Calculated properties

When the (1 0 1) facet of orthorhombic WO3 (space group Pbcn) (top layer 0.5 W (out of WO), then W0.5O (out of WO), 2 O, 2 O, WO, WO and 2 O) is calculated with DFT-r2SCAN, the computed surface band gap is 1.87 eV.
When the (0 0 1) facet of Mg2Si5N8 (space group Cc) (top layer Si, then Mg, from the bulk band edges) is calculated with DFT-r2SCAN, the ionisation energy is 5.76 eV.
We ran DFT-HSE06 on the (0 0 1) facet of ordered Mg0.5Zn0.5SiP2 (space group I-4) (top layer a half-occupied layer of P, then MgSi, from the bulk band edges) and found that its electron affinity (EA) is 4.16 eV.
When the O_N defect in Ca4GeN4 (space group P21/c) (site 4e at 0.09 0.75 0.51, in the growth that favours it most) is calculated with r²SCAN with HSE06 band edges, the formation energy ΔEf with the Fermi level at the center of the bandgap is 0.48 eV.
We ran DFT-HSE06 on the (10-11) facet of CsMgH3 (space group R-3m) (top layer Cs, then H, from the bulk band edges) and found that its ionisation energy is 4.54 eV.
When the Ge_P defect in Au3SnP7 (space group P21/m) (site 2e at 0.26 0.25 0.71, in the growth that favours it most) is calculated with r²SCAN with HSE06 band edges, the formation energy E_f of the defect with charge 0 for a Fermi level at the top of the valence band is 0.51 eV and the formation energy E_f of the defect with charge -1 for a Fermi level at the top of the valence band is 0.53 eV.
We ran DFT-r2SCAN on the (1 1 0) facet of PuOsB4 (space group Cmmm) (top layer 2 B, then Pu) and found that its Δz of surface B (positive away from the slab center) is -0.14 angstrom.
When the (1 1 -1) facet of BaGa2Si2O8 (space group C2/c) (top layer O, then GaSi, 2 O and 4 O) is calculated with DFT-r2SCAN, the specific surface energy is 0.87 J m-2.
When the Cl_S defect in Cd3BeS4 (space group P-43m) (in the growth that favours it most) is calculated with r²SCAN with HSE06 band edges (remark: further charges may be stable), the formation energy E_f of the defect with charge +1 for a Fermi level at the top of the valence band is -1.43 eV and the formation energy E_f of the defect with charge -1 for a Fermi level at the top of the valence band is 3.81 eV.
We ran DFT-r2SCAN on a single niobium impurity atom in CrNiP (space group Pnma) (remark: it replaces Cr) and found that its dissolution enthalpy under solute-saturated conditions is 0.38 eV, its change in volume on solute incorporation is 4.9 Å³ per solute atom and its solute magnetic moment is 0.1 μ_B.
When the F_I defect in RhTe6I3 (space group R-3c) (in equilibrium with the phases into which the crystal would decompose) is calculated with r²SCAN+rVV10 with HSE06 band edges, the formation energy ΔEf with the Fermi level at the center of the bandgap is 0.64 eV.
When N on O's site in K2Zr(BO3)2 (space group R-3m) is calculated with r²SCAN with HSE06 band edges, the zero-phonon line energy E_ZPL for capture of an electron by the defect with charge 0 is 2.92 eV, the E_rel (e⁻ capture at q = 0) is 1.26 eV, the mean phonon energy ħω for electron capture at q = 0 is 84 meV, the S (Huang–Rhys, lower bound) for e⁻ capture at q = 0 is 14.9, the classical nonradiative multiphonon (NMP) barrier for electron capture in charge state 0 is 0.55 eV and the peak photon energy emitted if electron capture by the 0 charge state is radiative is 1.66 eV.
When the (0 0 1) facet of BaCu5AgP2 (space group P4/mmm) (top layer a half-occupied layer of Ba, then P) is calculated with DFT-r2SCAN, the Δz of surface Ba (positive away from the slab center) is -0.56 angstrom.
When the (1 0 0) facet of BaMg2Ti2O7 (space group Imm2) (top layer BaMg2Ti2O7, then BaMg2Ti2O7, from the bulk band edges) is calculated with DFT-HSE06, the electron affinity (EA) is 1.90 eV.
When the (10-1) surface of C8H8Br2CoN2S2 (space group C2/c) (ending in Br over 2 H, from the bulk band edges) is calculated with r²SCAN+rVV10, the electron affinity (EA) is 4.55 eV.
When P on S's site in La3ONS2 (space group C2/m) (site 4i at 0.37 0 0.52) is calculated with DD-RSH-CAM, the transition level ε(+3/+2) measured from the VBM is 0.52 eV, the transition level ε(+3/+2) measured down from the CBM is 2.90 eV, the transition level ε(+2/+1) measured from the VBM is 0.78 eV, the transition level ε(+2/+1) measured down from the CBM is 2.64 eV, the transition level ε(+1/−1) measured from the VBM is 1.59 eV and the transition level ε(+1/−1) measured down from the CBM is 1.83 eV.